[r²SCAN] Zr3Ir2CuAl3 in P-62m, No. 189: 450 nm reflectance = 54 %, 550 nm reflectance = 56 %, 633 nm reflectance = 56 %, 650 nm reflectance = 57 %
[r²SCAN] LaY3Al4 in P4/mmm, No. 123: 450 nm reflectance = 62 %, 550 nm reflectance = 63 %, 633 nm reflectance = 63 %, 650 nm reflectance = 62 %
[r²SCAN] Sc4Ru2RhGa in R-3m: 450 nm reflectance = 38 %, 550 nm reflectance = 43 %, 633 nm reflectance = 50 %, 650 nm reflectance = 52 %
[r²SCAN+rVV10] Sc4Bi2AsTe in P2/m, No. 10: 450 nm reflectance = 45 %, 550 nm reflectance = 41 %, 633 nm reflectance = 38 %, 650 nm reflectance = 38 %
[r²SCAN] Ti3Mo2Pt in P4/mmm: 450 nm reflectance = 49 %, 550 nm reflectance = 58 %, 633 nm reflectance = 63 %, 650 nm reflectance = 64 %
[r²SCAN] Pd5AuIn3 in P63/mcm: 450 nm reflectance = 47 %, 550 nm reflectance = 52 %, 633 nm reflectance = 62 %, 650 nm reflectance = 63 %
[r²SCAN] Sc3Ru2Zn in P4/mmm, No. 123: 450 nm reflectance = 43 %, 550 nm reflectance = 45 %, 633 nm reflectance = 46 %, 650 nm reflectance = 46 %
[r²SCAN] TiPtCuAu in I-4m2, No. 119: 450 nm reflectance = 53 %, 550 nm reflectance = 57 %, 633 nm reflectance = 54 %, 650 nm reflectance = 54 %
[r²SCAN+rVV10] La4Bi2Te in I-42d, No. 122: 450 nm reflectance = 33 %, 550 nm reflectance = 31 %, 633 nm reflectance = 24 %, 650 nm reflectance = 26 %
[r²SCAN] Ba3Pd3Zn2 in Cmcm, No. 63: 450 nm reflectance = 41 %, 550 nm reflectance = 50 %, 633 nm reflectance = 52 %, 650 nm reflectance = 53 %
[r²SCAN] Sr3In9Ge2 in Immm: 450 nm reflectance = 66 %, 550 nm reflectance = 63 %, 633 nm reflectance = 63 %, 650 nm reflectance = 63 %
[r²SCAN] LaRuIrP2 in I-4m2: 450 nm reflectance = 43 %, 550 nm reflectance = 45 %, 633 nm reflectance = 46 %, 650 nm reflectance = 46 %
[r²SCAN] ScMn2B2 in I4/mmm, No. 139: 450 nm reflectance = 57 %, 550 nm reflectance = 57 %, 633 nm reflectance = 54 %, 650 nm reflectance = 54 %
[r²SCAN] Ba2ThIrO6 in Fm-3m, No. 225: 450 nm reflectance = 17 %, 550 nm reflectance = 16 %, 633 nm reflectance = 14 %, 650 nm reflectance = 13 %
[r²SCAN] MgZr2Au in P4mm: 450 nm reflectance = 58 %, 550 nm reflectance = 61 %, 633 nm reflectance = 63 %, 650 nm reflectance = 63 %
[r²SCAN+rVV10] La6PdSe5 in C2/m, No. 12: 450 nm reflectance = 26 %, 550 nm reflectance = 20 %, 633 nm reflectance = 29 %, 650 nm reflectance = 37 %
[r²SCAN] VFe9Al2 in P4/mmm, No. 123: 450 nm reflectance = 58 %, 550 nm reflectance = 61 %, 633 nm reflectance = 63 %, 650 nm reflectance = 64 %
[r²SCAN] Rh2Pt2Zn in C2/m, No. 12: 450 nm reflectance = 69 %, 550 nm reflectance = 72 %, 633 nm reflectance = 73 %, 650 nm reflectance = 73 %
[r²SCAN] Zn7Al6 in R-3m, No. 166: 450 nm reflectance = 90 %, 550 nm reflectance = 91 %, 633 nm reflectance = 91 %, 650 nm reflectance = 91 %
[r²SCAN] Ag2Au4Zn5 in P2/m: 450 nm reflectance = 71 %, 550 nm reflectance = 76 %, 633 nm reflectance = 78 %, 650 nm reflectance = 78 %
[r²SCAN+rVV10] Y8AsTe3S3 in R-3m, No. 166: 450 nm reflectance = 27 %, 550 nm reflectance = 38 %, 633 nm reflectance = 45 %, 650 nm reflectance = 46 %
[r²SCAN] CaIrIn6 in P4/mmm, No. 123: 450 nm reflectance = 62 %, 550 nm reflectance = 59 %, 633 nm reflectance = 55 %, 650 nm reflectance = 54 %
[r²SCAN] La3Mg3Pt2Au in P-62m, No. 189: 450 nm reflectance = 44 %, 550 nm reflectance = 60 %, 633 nm reflectance = 63 %, 650 nm reflectance = 62 %
[r²SCAN] SrMgNi4 in F-43m, No. 216: 450 nm reflectance = 48 %, 550 nm reflectance = 60 %, 633 nm reflectance = 62 %, 650 nm reflectance = 63 %